DFT results

compound & system & theory & remark & activation barrier (from the adsorbed state) [eV] & transition-state energy (relative to the separated reactants) [eV] & reverse barrier (from the adsorbed products) [eV] \\
\hline
α-cristobalite SiO$_{2}$(101) with 4.9 single Si-OH groups per nm² & reaction Y-O-H* + Hf(NMe2)4 → Y-O-Hf(NMe2)3* + HNMe2 (next cycle's ligand exchange; following O-H* + YCp3 → O-Y(C5H5)2* + CpH and then O-Y(C5H5)2* + H2O → O-Y(C5H5)(OH)* + CpH and then O-Y(C5H5)(OH)* + H2O → O-Y(OH)2* + CpH; the grafted Y is bonded to three O and one OH of the surface), 1.63 nm² cell & rev-vdW-DF2//r²SCAN+rVV10 & r2SCAN+rVV10 missed its lab check on barriers; a barrierless path may exist; a lower path may exist; a surface group had already gained or lost an atom, unlike in the equation; the reference surface relaxed to a lower form; the starting fragment isn't quite the equation's & 0.19 & -1.23 & 0.92 \\